First-principles data

Formula; Symmetry; System; Functional; Remark; Result
the reaction Al(N(CH3)2)F2* → Al(N(CH3)2)F* + F* on Al/Ir-terminated IrAl(110); -; -; RPBE//rev-vdW-DF2; -; "activation barrier from the adsorbed reactant 0.81 eV; energy of the transition state relative to the gas-phase reactant -0.66 eV"
reaction AlCl3* → AlCl2* + Cl* on Al/Ni-terminated NiAl(110) precovered with 7.5 Cl per nm²; -; 0.94 nm² cell; rev-vdW-DF2; "this method missed its lab check on clean surfaces' barriers; the layer rearranges into a higher form than its reference, and a lower one may exist; an adsorbed state may be short-lived; the barrier may be too high, as the path starts above the reactants' lowest state; the saddle has no imaginary mode on a rigid slab"; activation barrier from the adsorbed reactant 0.80 eV
amorphous-phase InGaZnO₄; -; Ga atom (bonded to 4 O at 1.85 to 1.89 Å), defect-free, quenched sample 1; LAK on r2SCAN geometries; "such values missed their lab check; a learned potential made the glass"; quadrupole coupling C_Q of ⁷¹Ga 12.7 MHz
the gas-phase dissociation RuClBr3⁻ → RuClBr2 + Br⁻; -; -; ωB97M-V//ωB97X-D3(BJ); "not checked against measurements; a ground state's spin is unsure"; dissociation energy at 0 K 2.72 eV
wurtzite AlN co-doped with Zn (8.33% of cation sites) and Zr (8.33% of cation sites); -; (0001) film at 0% biaxial strain, one quasi-random Al40Zn4Zr4N48 cell; r2SCAN+rVV10; not checked against measurements; "static permittivity perpendicular to c (at fixed strain) 8.84; static permittivity along c (at fixed strain) 11.69"
Si-N bond scission by aqueous H₃PO₄ in Si(NH₂)₂F-NHSiH₃ (a model cluster for Si3N4); -; 6 further explicit waters, etchant at 1 mol/L, associative path; PBE0-D3(BJ)/SMD//B3LYP-D4; "this method missed its lab check; the change with temperature is unreliable; probably overstates the barrier, as another protonated group would leave first; ωB97M-V's Si-N barriers are far below those from measured etch rates"; "log10 of the Eyring rate per bond in s⁻¹ (80 °C, 1 mol/L of etchant) 7.7; log10 of the Eyring rate per bond in s⁻¹ (160 °C, 1 mol/L of etchant) 8.8"
electron-impact ion-pair formation from gas-phase CrO₂I₂ giving I⁺ and CrO₂I⁻; -; -; B2GP-PLYP-D3(BJ)//ωB97X-D3(BJ); "not checked against measurements; the double hybrid and the other functionals disagree; includes a large, rough spin-orbit shift"; thermochemical threshold energy at 0 K 10.51 eV
amorphous Ga-Zn-O with Ga:Zn = 1:2; -; "Zn atom (bonded to 4 O; 3.41 Å from the defect) at an O vacancy (charge +2; the missing O was bonded to 2 Ga and 2 Zn; nearest metals Ga at 2.1 Å, Zn at 2.4 Å, Zn at 2.8 Å, Ga at 3.0 Å and Zn at 3.4 Å)"; r2SCAN; "not checked against measurements; a learned potential made the glass; includes a lasting rearrangement of the glass; without the cell's charged background, about 0.2 eV higher per unit of positive charge; with the core hole its sign may differ"; "initial-state Zn 1s binding-energy shift (relative to its element's mean in the defect-free film) 0.50 eV; initial-state Zn 1s binding-energy shift (relative to the same atom without the defect) 0.46 eV"
amorphous fluorinated silicon oxide (SiOF) with 7 at.% fluorine (simulation cell Si₃₆F₈O₆₈); -; reaction Si-F + HF → Si-F + HF of one molecule with one Si-F bond, at one 1.58 Å bond picked for a low transition state, with the attacked Si bonded to F at 1.58, O at 1.60, O at 1.61 and O at 1.61 Å, and the leaving F to Si at 1.58 Å, the 2nd of 2 such, with the molecule beside it, before it reacts; r2SCAN+rVV10; the glass is a bond-switching model; "distance from the attacked Si to the leaving F 1.58 Å; distance from the attacked Si to the molecule's F 4.09 Å; distance from the molecule's F to the transferred H 0.94 Å; distance from the leaving F to the transferred H 3.58 Å"
SiCl3CH3 adsorbed on Si-terminated HfSi(210) (axes b < c < a); -; -; optB88-vdW//rev-vdW-DF2; the same calculation in rev-vdW-DF2 missed its lab check on binding energies; "harmonic free energy of adsorption at 10 Pa (200 °C) 0.43 eV; harmonic free energy of adsorption at 10 Pa (300 °C) 0.67 eV; harmonic free energy of adsorption at 10 Pa (400 °C) 0.91 eV"
isolated neutral Ti–Rb atom pair; -; lowest electronic state found, relative to the separate atoms; scalar-relativistic ωB97M-V; not checked against measurements; "interaction energy (1.2 Å apart) 60.27 eV; interaction energy (1.3 Å apart) 41.26 eV; interaction energy (1.4 Å apart) 28.35 eV; interaction energy (1.5 Å apart) 19.53 eV; interaction energy (1.6 Å apart) 13.46 eV; interaction energy (1.8 Å apart) 6.382 eV"
monoclinic ZrO₂; P2₁/c, monoclinic; complex of substitutional Cl on the O site and the O self-interstitial, charge +1, on the O site with 3 Zr at 2.05 to 2.16 Å; r2SCAN; -; "Bader charge of O (mean over 2 atoms 3.6 Å from the defect's centre, the lower in value of 2 sorts there) -1.35 e; Bader charge of O (one atom 3.6 Å from the defect's centre, the higher in value of 2 sorts there) -1.28 e; Bader charge of O (one atom 4.1 Å from the defect's centre) -1.35 e; Bader charge of O (one atom 4.3 Å from the defect's centre) -1.34 e; Bader charge of O (one atom 4.4 Å from the defect's centre) -1.34 e"
Pca2₁ Hf₀.₅Zr₀.₅O₂ with 6.25% Sc on cation sites, compensated by vacancies on 1.56% of O sites; -; stress-free, one quasi-random Hf15Zr15Sc2O63 cell; r2SCAN+rVV10; -; "effective coordination number of Sc 6.2; mean bond length of Sc 2.137 Å; effective coordination number of Hf 6.7; mean bond length of Hf 2.129 Å; effective coordination number of Zr 6.7; mean bond length of Zr 2.141 Å"
SiCl₄* → SiCl₃* + Cl* on the Si-terminated NiSi₂(111) surface; -; -; rev-vdW-DF2; not checked against measurements; reaction energy (each species adsorbed separately) -1.06 eV
reaction N2* → 2 N* on Al-terminated θ-CuAl2(001); -; -; r2SCAN+rVV10//rev-vdW-DF2; "the same calculation in rev-vdW-DF2 missed its lab check; the surface itself rearranges"; activation barrier from the adsorbed reactant 0.66 eV
first transition state in the aqueous cleavage of the Si-N bond of SiF3-NHSi(OH)3 (a cluster model of silicon nitride) by HF with H3O⁺; -; "3 further explicit waters, etchant at 1 mol/L, its parts already together, associative path; at this point: Si-F forms and H transfer"; ωB97M-V/SMD//B3LYP-D4; -; "Si-N Wiberg bond order (bond to the leaving group) 0.81; intrinsic atomic orbital charge on the central Si 2.04 e; intrinsic atomic orbital charge on the leaving N -1.22 e; Si-F Wiberg bond order (forming bond) 0.17"
amorphous Si₃N₄ with surface densities of 4.3 NH₂ and 4.3 NH per nm²; -; SnCl4 adsorbed, 1.16 nm² cell; HSE06-D3(BJ)//r2SCAN+rVV10; "not checked against measurements; one patch of a glass that a learned potential made; the slab has a lower form"; molecular adsorption energy (negative if bound) -1.71 eV
OH-terminated amorphous SiO₂ (4.1 OH nm⁻²); -; "reaction O-H* + MoO2Cl2 → O-MoO2Cl* + HCl at a full inhibitor layer of 1,3-dimethylimidazol-2-ylidene (bound by IMe + H* → C5H9N2*; 0.7 per nm²), 1.45 nm² cell, gas at 10 Pa"; transition-state theory on optB88-vdW//r2SCAN+rVV10; "not checked against measurements; one patch of a glass that a learned potential made; the slab has a lower form; with estimated vibrations"; "Arrhenius activation energy of the reaction from the adsorbed state (400 °C) 1.15 eV; log10 of the rate constant of the reaction from the adsorbed state in s⁻¹ (400 °C) 4.6; log10 of the reverse rate constant in s⁻¹ (400 °C) 11.7; log10 of the reaction probability per collision (400 °C) -2.4"
CaSi₂ in amorphous form; -; melt-quenched; LDA on PBEsol geometries; a learned potential made the glass; "density of states at the Fermi level 0.25 states/(eV atom); energy above the R-3m crystal 0.174 eV/atom"
Si (Fd-3m) with B on 1.85% of the Si sites (9.2×10²⁰ cm⁻³); -; periodic array of neutral dopants, at the undoped r2SCAN lattice, no spin-orbit coupling; LAK on r2SCAN geometries; not checked against measurements; number of free holes per dopant 1
hydroxylated α-Al₂O₃(0001) (15.3 bridging OH/nm²); -; "band of the bend of OH bonded to two Al (the lower in wavenumber of 2 such; 5 modes per cell), 1.4 nm² cell"; PBEsol; not checked against measurements; infrared intensity (per cell, field normal to the surface) 13 km/mol
clean (0001) surface of ruthenium; -; "reaction Ru(tmm)(CO)3 → C7H5O3Ru* + H* (by C-H scission; Ru(tmm)(CO)3 = tricarbonyl(trimethylenemethane)ruthenium) at a full inhibitor layer of pivalic acid (bound by tBuCOOH → C5H9O2* + ½ H2; 3.8 per nm²), 1.57 nm² cell, gas at 10 Pa"; transition-state theory on r2SCAN+rVV10; "not checked against measurements; assumes that the H is carried off; from a constrained structure, not a true saddle; the inhibitors move aside, over an unknown barrier; the top may be a constrained point on the way into the layer; with estimated vibrations"; "log10 of the net rate per site in s⁻¹, ignoring competing reactions (150 °C) -15.0; log10 of the net rate per site in s⁻¹, ignoring competing reactions (250 °C) -12.5; log10 of the net rate per site in s⁻¹, ignoring competing reactions (350 °C) -10.7"
gas-phase reaction TeH(NiPr2) → TeH + NiPr2; -; -; a collision-limit estimate on CCSD(T)//PBE0-D3(BJ); "not checked against measurements; spin-orbit coupling is treated only roughly"; "log10 of an upper bound on the high-pressure rate constant in s⁻¹ (200 °C) 0.2; log10 of an upper bound on the high-pressure rate constant in s⁻¹ (300 °C) 3.3; log10 of an upper bound on the high-pressure rate constant in s⁻¹ (400 °C) 5.5"
isolated neutral Cr–Ta atom pair; -; lowest electronic state found, spin-unrestricted; scalar-relativistic r2SCAN; -; "net number of unpaired spins (0.3 Å apart) 3; net number of unpaired spins (0.35 Å apart) 3; net number of unpaired spins (0.4 Å apart) 3; net number of unpaired spins (0.45 Å apart) 1; net number of unpaired spins (0.5 Å apart) 1; net number of unpaired spins (0.6 Å apart) 1"